{"compound": "Y- and W-codoped o-ZrO2 (Pca2₁), Y at 6.25% and W at 3.12% of the cation sublattice", "system": "zero stress, single Zr29Y2WO64 SQS cell, homogeneous polarization switching with polar and spacer layers interchanged", "method": "DFT (r2SCAN)", "remark": "not checked against measurements", "switching barrier [meV per formula unit]": 30.4, "energy of the reversed state relative to the start, with the dopants left in place [meV per formula unit]": 0.7, "spontaneous polarization (half the charge switched along c) [μC/cm²]": 50.5}
{"compound": "freestanding (-111)-oriented monoclinic HfO2 (P21/c) thin film with a thickness of 6 cation layers", "system": "clean surfaces, 2 Y substituting for Hf and 1 O vacancy per 44 Å² cell, dopants in the surface cation layer", "method": "LDA on r2SCAN+rVV10 geometries", "remark": "the same calculation in r2SCAN+rVV10 missed its lab check", "segregation energy from the film's middle (negative if favorable) [eV per Y]": -1.164}
{"compound": "tungsten silicide", "space_group": "I4/mmm, no. 139", "system": "substitutional W on the Si sublattice paired with a single Si vacancy", "method": "RPBE", "remark": "the same calculation in r2SCAN missed its lab check on diffusion in compounds; uses lower magnetic states in which it wasn't relaxed", "migration barrier (in the basal plane) [eV]": 1.12}
{"compound": "Pt substituting for Si, plus added H, near the SiO2/Si(001) interface in structural model 3", "system": "3.4 Å deep in Si, measured from interface 1", "method": "hybrid DFT (HSE06)", "remark": "one site in one model", "net spin moment (charge state -1) [μB]": 0.00}
{"compound": "zincblende zinc monosulfide", "system": "V_S–H_i center, charge -1, atom: Zn with 3 S at 2.43 to 2.69 Å and 1 Zn at 2.44 Å, 1.9 Å from the defect", "method": "DFT (r2SCAN)", "remark": "the vacancy's electrons may be shared out unevenly", "Bader charge of Zn (ground state) [e]": 0.52, "change in the Bader charge of Zn (from the perfect crystal) [e]": -0.42}
{"compound": "gas-phase protolysis Ru(Me-amd)2(CO)2 + CH3CH(CH3)OH → Ru(CH3CH(CH3)O)(Me-amd)(CO)2 + HMe-amd", "system": "HMe-amd: N,N'-dimethylacetamidine, Me-amd: N,N'-dimethylacetamidinate", "method": "ωB97X-D3(BJ)", "activation entropy at 298 K and 1 bar (from separated reactants, singlet path) [J/(mol K)]": -212.6, "zero-point contribution to the activation enthalpy (from separated reactants, singlet path) [kJ/mol]": 7.3}
{"compound": "germanium", "system": "N_Ge–V_Ge center, at the measured lattice, charge 0, spin 1/2, about Cs symmetry, nucleus: Ge with 4 Ge at 2.44 to 2.47 Å, 4.17 Å from the atom with the most spin, mean of 2 alike", "method": "hybrid DFT (HSE06)", "remark": "probably depends on the cell's size; sensitive to the k-mesh; rough, as it's sensitive to the k-mesh; the isotropic part lacks core polarization", "isotropic ⁷³Ge hyperfine coupling a [MHz]": -7.34, "axial ⁷³Ge hyperfine coupling b (A∥ = a + 2b) [MHz]": -2.43}
{"compound": "gas-phase dissociation V(SiMe3)Cl3⁻ → VCl3 + SiMe3⁻", "method": "ωB97M-V//ωB97X-D3(BJ)", "remark": "not checked against measurements", "dissociation energy at 0 K [eV]": 4.05}
{"compound": "amorphous In-Ga oxide (In:Ga = 1:5)", "system": "O atom (bonded to 3 Ga; 2.50 Å from the defect) at an O vacancy holding two H (charge +2; as one H on metal and a hydroxyl; the missing O was bonded to 3 Ga; nearest metals Ga at 1.8 Å, Ga at 2.1 Å, Ga at 2.1 Å, Ga at 3.1 Å and Ga at 3.6 Å)", "method": "HSE06 on r2SCAN geometries", "remark": "such values missed their lab check; a learned potential made the glass", "quadrupole coupling C_Q of ¹⁷O [MHz]": 5.26}
{"compound": "H interstitial in amorphous In-Sc-O (In:Sc = 5:1)", "system": "E_F at the CBM, referenced to ½H2", "method": "hybrid DFT (HSE06)", "remark": "a learned potential made the glass; not checked against measurements", "standard deviation over sites of the formation energy (charge +1) [eV]": 0.11, "standard deviation over sites of the formation energy (charge -1, counting only the hydride at -1) [eV]": 0.34}
{"compound": "AlAs (F-43m) at 6.25% S occupancy of the As site (1.4×10²¹ S atoms per cm³)", "system": "periodically repeated neutral dopants, lattice constants fixed at the undoped r2SCAN values, no SOC", "method": "LAK on r2SCAN geometries", "remark": "not checked against measurements", "Fermi level above the conduction band edge (undoped host with as many electrons in rigid bands) [eV]": 0.445, "density of states at the Fermi level (undoped host with as many electrons in rigid bands) [per eV per cm³]": 5.6e+21}
{"compound": "gallium monophosphide", "system": "Ga_i, overall spin moment 0 μB when the defect charge is +3, 1 μB when it is +2", "method": "DD-r2SCAN", "remark": "such barriers missed their lab check, and real ones can be far lower", "classical capture barrier from the configuration-coordinate curves (hole capture at charge +2) [eV]": 0.03, "Marcus capture barrier (hole capture at charge +2) [eV]": 0.03}
{"compound": "tantalum(IV) carbide", "space_group": "Fm-3m, no. 225", "system": "free-standing wire, 0.62 nm across and running along [100],, longitudinal transport at 300 K, one 12-atom Ta6C6 unit per period", "method": "RPBE on rescaled r2SCAN geometries", "remark": "not checked against measurements", "ballistic conductance (Fermi level shifted by -0.2 eV) [G₀]": 3.00, "ballistic conductance (Fermi level shifted by -0.1 eV) [G₀]": 3.11, "ballistic conductance (Fermi level shifted by +0.1 eV) [G₀]": 3.51, "ballistic conductance (Fermi level shifted by +0.2 eV) [G₀]": 3.84}
{"compound": "amorphous SiO_x (x = 1.75) in a supercell of composition Si40O70", "system": "reaction Si-O + HBr → Si-Br + H-O of one molecule with one Si-O bond, attack at the Si of one SiO4 unit, 1.64 Å bond picked for low final-state energy, leaving O shared by 2 Si with a bridging angle of 128°", "method": "r2SCAN+rVV10", "remark": "barely checked against measurements; the glass is a bond-switching model; other bonds change too; probably about 0.2 eV too low, to judge by coupled cluster on molecules; a higher saddle may lie on the way", "transition-state energy (relative to the free gas and the empty glass) [eV]": 2.50, "activation barrier (from the molecule's lowest state beside the bond) [eV]": 2.64}
{"compound": "FE Hf0.5Zr0.5O2(001) (Pca2_1) between Si-terminated CoSi2(001) plates with no voltage across them", "system": "8 cation planes thick, ordered alloy, fluorite-type CoSi2 strained to fit the film, abrupt single-domain model, polarization counted from cubic fluorite, with 1/2 O removed for each outermost cation at its top interface, at the top electrode", "method": "PBEsol on r2SCAN+rVV10 geometries", "remark": "the same calculation in r2SCAN+rVV10 missed its lab check; the electrode is strained by up to 5.1%; includes any change in the interface's bonding", "change in the electron barrier on polarization switching (pointing away from the electrode minus toward it) [eV]": 0.38}
{"compound": "amorphous oxide with a metal composition of In:Ga:Zn = 1:2:1", "system": "In atom (bonded to 5 O at 2.07 to 2.39 Å), melt-quench model no. 6, without defects", "method": "r2SCAN with semicore states", "remark": "such values missed their lab check, which had only other elements; a learned potential made the glass", "quadrupole coupling C_Q of ¹¹⁵In [MHz]": 174}
{"compound": "NH2/H-terminated GaN(10-10) (one NH2 per surface Ga, one H per surface N)", "system": "etch step *Ga + *NH2 + HCl(g) + H2O(g) → *Ga-Cl + H2O(g) + NH3(g) (HCl turning NH2 into NH3, with H2O as the proton's relay), cell area 0.99 nm²", "method": "HSE06-D3(BJ)//r2SCAN+rVV10", "computed gap of the thin slab with its surface states (before the step) [eV]": 3.57, "highest occupied level of the slab (before the step, relative to vacuum) [eV]": -5.73, "lowest unoccupied level of the slab (before the step, relative to vacuum) [eV]": -2.15, "computed gap of the thin slab with its surface states (after the step, with any gaseous product gone) [eV]": 3.58, "highest occupied level of the slab (after the step, with any gaseous product gone, relative to vacuum) [eV]": -6.15, "lowest unoccupied level of the slab (after the step, with any gaseous product gone, relative to vacuum) [eV]": -2.57}
{"compound": "O vacancy defect near the polar-face SiO2/4H-SiC interface, model no. 3", "system": "0.6 Å into the amorphous SiO2 from interface 1, the Si face, (0001), of 4H-SiC against SiO2, total charge 0, reaction: Si-Si + H2 → Si-H + H-Si", "method": "DFT (r2SCAN)", "remark": "one path at one site in one model; not checked against measurements", "energy of the initial state relative to the neutral site alone and H2 in the gas [eV]": -0.04, "energy of the transition state relative to the neutral site alone and H2 in the gas [eV]": 2.59, "energy of the final state relative to the neutral site alone and H2 in the gas [eV]": 1.30}
{"compound": "dissociation step *SiH(CH3)3 → *SiH(CH3)2 + *CH3 on Si/Mo(110) with 10.7 Si atoms per nm² already on the surface", "system": "supercell area of 1.12 nm²", "method": "r2SCAN+rVV10//rev-vdW-DF2", "remark": "the same calculation in rev-vdW-DF2 missed its lab check on clean surfaces' barriers", "activation barrier from the adsorbed reactant [eV]": 1.11, "energy of the transition state relative to the gas-phase reactant [eV]": 0.63}
{"compound": "amorphous MgAl2O4", "system": "one H2O molecule, at one cell's lowest site, centred 1.85 Å from the nearest atom of the undisturbed glass, closest contact H to O 1.48 Å, at rest", "method": "r2SCAN+rVV10", "remark": "a learned potential made the glass; bonds of the glass change; for the intact gas, which may also react with the glass", "harmonic wavenumber of the guest with the glass held still (7th highest mode) [cm-1]": 470, "harmonic wavenumber of the guest with the glass held still (8th highest mode) [cm-1]": 350, "harmonic wavenumber of the guest with the glass held still (9th highest mode) [cm-1]": 280}
{"compound": "GaAs(110) surface without adsorbates", "system": "reaction PH3(g) → PH2* + H* (dissociative adsorption; PH2 goes to the In atom and H to the As atom) at two bonded surface atoms (bare In and bare As), 1.35 nm² supercell", "method": "transition-state theory on rev-vdW-DF2//r2SCAN+rVV10", "remark": "r2SCAN+rVV10 missed its lab check on barriers; the adsorbed state is at another site", "log10 of the rate constant of crossing the barrier in s⁻¹ (from the adsorbed state, 400 °C)": 2.2, "log10 of the rate constant of crossing the barrier in s⁻¹ (from the adsorbed state, 550 °C)": 4.1, "log10 of the rate constant of crossing the barrier in s⁻¹ (from the adsorbed state, 700 °C)": 5.4}
{"compound": "amorphous oxide with a metal composition of In:Ga:Zn = 1:3:6", "system": "O atom (bonded to 1 In, 1 Ga and 1 Zn; 3.43 Å from the defect) at an O vacancy (charge 0; the missing O was bonded to 1 In, 1 Ga and 2 Zn; nearest metals In at 1.6 Å, Ga at 1.9 Å, Zn at 2.1 Å, Zn at 2.1 Å and Zn at 3.5 Å)", "method": "LAK on r2SCAN geometries", "remark": "such values missed their lab check; a learned potential made the glass", "quadrupole coupling C_Q of ¹⁷O [MHz]": 2.90}
{"compound": "C diffusion along the (11-24)[1-100] symmetric tilt grain boundary in hcp Ru", "method": "RPBE", "remark": "the same calculation in r2SCAN missed its lab check", "activation energy including any defect formation (along [1-100]) [eV]": 1.55, "activation energy including any defect formation (along [22-4-3]) [eV]": 1.25, "activation energy in the easiest direction minus the bulk's [eV]": -0.15, "activation energy in the easiest direction minus the bulk's, plus the segregation energy [eV]": -1.40}
{"compound": "disilicon dinitride oxide", "space_group": "Cmc21, no. 36", "system": "Al_Si–B_Si center, charge +1, spin 3/2, about C1 symmetry, nucleus: O with 2 Si at 1.60 to 1.64 Å, 4.62 Å from the atom with the most spin", "method": "r2SCAN on HSE06 geometries", "remark": "in a test radical the isotropic part was over 25% off the all-electron value", "isotropic ¹⁷O hyperfine coupling a [MHz]": -3.92, "axial ¹⁷O hyperfine coupling b (A∥ = a + 2b) [MHz]": -2.03}